DFT results

| crystal | functional | result |
|---|---|---|
| ScF3(110) with a β-MoTe2(001) overlayer | r²SCAN+rVV10 | minimum distance across the interface d_min 2.94 Å; interface dipole -1.34 eV |
| Im-3m W(110) on P42/nmc HfO2(100), fit 2 | r²SCAN+rVV10 | minimum distance across the interface d_min 2.05 Å; interface dipole 2.09 eV |
| Fm-3m Cu(110) on Immm Sr2PdO3(001) | r²SCAN+rVV10 | minimum distance across the interface d_min 1.94 Å; interface dipole 2.24 eV |
| cubic BN(110) with an Y4C5(010) overlayer | r²SCAN+rVV10 | minimum distance across the interface d_min 1.62 Å; interface dipole -2.29 eV |
| Cu3PSe4(010) with a Pt(111) overlayer | r²SCAN+rVV10 | minimum distance across the interface d_min 2.41 Å; interface dipole 1.04 eV |
| I4/mmm In(110) on I-42d MgSiAs2(101), fit 2 | r²SCAN+rVV10 | minimum distance across the interface d_min 2.63 Å; interface dipole -0.228 eV |
| NaCl(100) with a CuSe2(101) overlayer | r²SCAN+rVV10 | minimum distance across the interface d_min 3.32 Å; interface dipole 0.105 eV |
| Ca3PN(110) with a Ti(10-10) overlayer | r²SCAN+rVV10 | minimum distance across the interface d_min 1.87 Å; interface dipole 3.23 eV |
| AlSb(111)A with a LaNi2(111) overlayer, coincidence cell 3 | r²SCAN+rVV10 | minimum distance across the interface d_min 2.40 Å; interface dipole -0.430 eV |
| P6/mmm YCu5(0001) on F-43m GaSb(100), fit 4 | r²SCAN+rVV10 | minimum distance across the interface d_min 2.50 Å; interface dipole 0.205 eV |
| tetragonal GeO2(100) with an Ag(100) overlayer | r²SCAN+rVV10 | minimum distance across the interface d_min 2.35 Å; interface dipole -1.17 eV |
| Li3Sb(111) with an Ag(111) overlayer, coincidence cell 4 | r²SCAN+rVV10 | minimum distance across the interface d_min 2.44 Å; interface dipole 1.65 eV |
| MgO(100) with a VN(100) overlayer | r²SCAN+rVV10 | minimum distance across the interface d_min 2.10 Å; interface dipole 1.54 eV |
| KCl(100) with a NdSb(100) overlayer | r²SCAN+rVV10 | minimum distance across the interface d_min 3.14 Å; interface dipole 2.00 eV |
| KBr(100) with a ScPd3(100) overlayer | r²SCAN+rVV10 | minimum distance across the interface d_min 2.89 Å; interface dipole 1.67 eV |
| Fm-3m NaCl(100) on Fd-3m Si(111), fit 4 | r²SCAN+rVV10 | minimum distance across the interface d_min 2.30 Å |
| P4/mmm TiAl(101) on Pmc21 AlGaN2(100) [wurtzite (11-20)] | r²SCAN+rVV10 | minimum distance across the interface d_min 1.96 Å; interface dipole 0.0119 eV |
| orthorhombic SrZrO3(001) with a Zr5Ge3(10-10) overlayer | r²SCAN+rVV10 | minimum distance across the interface d_min 2.02 Å; interface dipole 0.952 eV |
| ScF3(110) with a Pd4Se(100) overlayer | r²SCAN+rVV10 | minimum distance across the interface d_min 2.33 Å; interface dipole -1.72 eV |
| ZnO(10-10) with a Pt(100) overlayer | r²SCAN+rVV10 | minimum distance across the interface d_min 2.08 Å; interface dipole 0.662 eV |
| CoSb3(110) with a Pt(110) overlayer | r²SCAN+rVV10 | minimum distance across the interface d_min 2.46 Å |
| BaMg2Sb2(10-11) with a β-MoTe2(001) overlayer | r²SCAN+rVV10 | minimum distance across the interface d_min 2.99 Å; interface dipole 0.701 eV |
| SrTiO3(100) with a CuMnAs(001) overlayer | r²SCAN+rVV10 | minimum distance across the interface d_min 1.99 Å; interface dipole 0.203 eV |
| TeO2(101) with a Ta2C(10-10) overlayer | r²SCAN+rVV10 | minimum distance across the interface d_min 1.87 Å; interface dipole -0.624 eV |